Computed values

crystal; symmetry; system; theory; remark; result
MgZr3C2; P63/mmc; neutral Mg vacancy (VMg), 36-atom cell, from the pure elements; r2SCAN; -; formation energy E_f 1.8 eV
YSc3Cu4; P4/mmm; Nb on the Sc site (NbSc) (site 3 of 3), 1 in 12; r2SCAN; -; "a 4.645 angstrom; c-axis length 6.591 angstrom; ⟨d_NN⟩ (dopant site, 8-fold coordination) 2.646 angstrom; change in average atomic volume -0.698 %"
C40 WSi2; -; Pd on the W site (PdW), 1 in 9; r2SCAN; -; "a 4.604 angstrom; c-axis length 6.602 angstrom; ⟨d_NN⟩ (dopant site, 10-fold coordination) 2.649 angstrom; change in average atomic volume 1.297 %"
Cs2AgIrCl6; Fm-3m; neutral Cs vacancy (VCs), 30-atom cell, from the pure elements; HSE06; doubtful: it includes the strain energy of another functional's geometry; formation energy E_f 5.0 eV
MgZn5STe4Se; Pm; -; PBEsol; -; electron effective mass 0.12 mₑ
Al5B2P2As5; R3m; In on the Al site (InAl) (site 2 of 5), 1 in 15; PET-OMat-S+D3(BJ) (machine-learned potential); -; substitution energy E_sub 0.9 eV
Sc6InAl5; C2/m; Ga on the Al site (GaAl) (site 3 of 3), 1 in 10; EV93; -; near-Fermi-level density of states (DOS, window half-width ≈ 0.4 eV) 0.541 states/eV per atom
PtNiGe2; P21/m; (010) slab, 5.4 Å film; PBEsol; -; near-Fermi-level density of states (DOS, window half-width ≈ 0.2 eV) 0.534 states/eV per atom
InCuHfSe3; P21/m; -; PBEsol; -; heat of formation -0.8 eV per atom
TaRuO4; I41md; (100) surface, 10.2 Å film; LDA; doubtful; WF 5.6 eV
Pd2Ge; P31m; -; optPBE-vdW; -; near-Fermi-level density of states (DOS, window half-width ≈ 0.4 eV) 0.240 states/eV per atom
Mg6Rh2Pd; P-3m1; -; r2SCAN+D3(BJ); -; near-Fermi-level density of states (DOS, window half-width ≈ 0.4 eV) 0.309 states/eV per atom